Calculated properties

At the scalar-relativistic Hartree-Fock level, the Y–Ir pair (neutral atoms, isolated) (lowest-lying state found, measured from the free-atom dissociation limit) (remark: not checked against measurements; lacks spin-orbit coupling, which matters here) shows an interatomic potential energy U(r) at r = 1.8 Å of 2.758 eV and an interatomic potential energy U(r) at r = 2 Å of 0.461 eV. At the GGA-PBEsol level, (Y,Ta)-codoped HfO2 in the non-polar Pbcn phase, with Y on 3.12% and Ta on 3.12% of cation sites (zero external stress, random alloy modelled by one Hf30YTaO64 SQS) (remark: not checked against measurements) shows a ΔE vs. Pca2_1 of 59.3 meV per formula unit. According to r²SCAN+rVV10, tetragonal (P42/nmc) Hf0.75Zr0.25O2 (stress-free, one quasi-random Hf24Zr8O64 cell) (remark: this method missed its lab check) has a ΔE vs. Pca2_1 of 67.5 meV per formula unit. According to one-shot HSE06 on r²SCAN+rVV10 orbitals and geometries, a freestanding (110)-oriented rutile GeO2 (P42/mnm) film 2 cation layers thick (clean slab) (remark: not checked against measurements; the k-mesh can miss a band edge) has a mean IE of the two faces of 9.35 eV, an average electron affinity (EA) of the top and bottom surfaces of 5.64 eV and a theoretical band-gap energy (counting any surface states) of 3.71 eV. According to ωB97M-V//ωB97X-D3(BJ), the ScH(NH2) + H⁺ + 2e⁻ channel in the electron ionization of gas-phase ScH2(NH2) (remark: not checked against measurements) has a thermochemical threshold at 0 K of 16.61 eV. At the r²SCAN+rVV10 level, MeSH adsorbed on Si(100)-(2×1), with one OH and one H on each dimer, and every OH on the same side of the row (molecular adsorbate, areal density 0.85 nm⁻²) shows a substrate deformation energy E_def,sub of 0.07 eV, an adsorbate deformation energy of 0.00 eV, an adsorbate-slab interaction energy, excluding deformation energies of -0.58 eV, a nonlocal vdW term of the adsorption energy of -0.17 eV, an adsorption-induced change in zero-point energy of 0.04 eV and a maximum harmonic frequency of the adsorbate of 3151 cm⁻¹. At the r²SCAN level, a Zn atom (bonded to 5 O; 3.91 Å from the defect) at interstitial H (charge -1; as H on metal; nearest metals Zn at 1.6 Å, In at 1.9 Å, Zn at 2.6 Å, Ga at 3.0 Å and In at 3.3 Å) in amorphous InGaZnO4 (remark: such values missed their lab check; a learned potential made the glass; usually not the lowest form at this charge) shows a ⁶⁷Zn NMR quadrupolar coupling parameter C_Q of 23.3 MHz and an electric field gradient asymmetry parameter of 0.75. At the r²SCAN level, Ca substituting for Si in 4H-carborundum (at the k site of Si, total magnetic moment 1 μ_B for q = +1 and 2 μ_B for q = 0) (remark: the spin is unsure; may be a broken-symmetry spin state; such barriers missed their lab check, and real ones can be far lower) shows a classical hole-capture energy barrier from the crossing of the configuration-coordinate curves, initial charge 0 of 0.00 eV and a non-radiative hole-capture barrier by Marcus theory, starting from charge state 0 of 0.00 eV.